Computed values

Crystal; Symmetry; System; Functional; Remark; Result
Al4CuPtEu2; Amm2, orthorhombic; -; PBEsol; -; "electronic DOS in a window of about ±0.2 eV centered on the Fermi energy 1.722 states/eV per atom; spin polarisation in the vicinity of the Fermi level 70.48 %; G_VRH 38.72 GPa; Young's modulus (Voigt–Reuss–Hill average) 97.23 GPa; max. atomic spin moment m_s 6.723 μB; ν_H 0.255"
V; Pm-3n, cubic; -; HSE12s; -; electronic DOS in a window of about ±0.2 eV centered on the Fermi energy 0.459 states/eV per atom
ReKF6; Fm-3m, cubic; +3% strain along [110], no Poisson relaxation; WC; doubtful: the average over energy may be far from the value at the Fermi level itself, and can even change the other way; electronic DOS in a window of about ±0.2 eV centered on the Fermi energy 1.035 states/eV per atom
Ni3TiSiGe; P-6m2, hexagonal; -; LAK; -; electronic DOS in a window of about ±0.2 eV centered on the Fermi energy 0.650 states/eV per atom
CoIr7; Fm-3m, cubic; -; LDA (VWN); -; "electronic DOS in a window of about ±0.2 eV centered on the Fermi energy 1.202 states/eV per atom; max. atomic spin moment m_s 0.000 μB"
Rh3Zr2Hf; Immm, orthorhombic; -1.5% isotropic strain within the (001) plane; LDA; -; electronic DOS in a window of about ±0.2 eV centered on the Fermi energy 0.409 states/eV per atom
Ga2Ir2Ge; P-3m1, trigonal; -; AM05; -; electronic DOS in a window of about ±0.2 eV centered on the Fermi energy 0.362 states/eV per atom
CuPdCoFe3; P3m1, trigonal; -; HSE06; -; "electronic DOS in a window of about ±0.2 eV centered on the Fermi energy 0.409 states/eV per atom; spin polarisation in the vicinity of the Fermi level -46.16 %; max. atomic spin moment m_s 3.215 μB"
Al3Zr2Hf2; P6/mmm, hexagonal; -1% isotropic strain within the (0001) plane; r²SCAN; -; "electronic DOS in a window of about ±0.2 eV centered on the Fermi energy 0.484 states/eV per atom; E_strained − E_unstrained 3.223 meV atom⁻¹; ⟨σ_∥⟩ (tension positive) -2.581 GPa"
Ru2MnY2; Immm, orthorhombic; -; PBEsol+SOC; -; "electronic DOS in a window of about ±0.2 eV centered on the Fermi energy 0.918 states/eV per atom; max. atomic spin moment m_s 3.344 μB; maximum absolute m_orb over all atomic sites 0.023 μB"
Au2SrBa3O; C2/m, monoclinic; -; optB86b-vdW; -; electronic DOS in a window of about ±0.2 eV centered on the Fermi energy 0.764 states/eV per atom
Pt2VSe6; P-3m1, trigonal; fixed VPt2S6 cell; r2SCAN+D3(BJ); -; "electronic DOS in a window of about ±0.2 eV centered on the Fermi energy 0.327 states/eV per atom; spin polarisation in the vicinity of the Fermi level 62.71 %; max. atomic spin moment m_s 1.557 μB"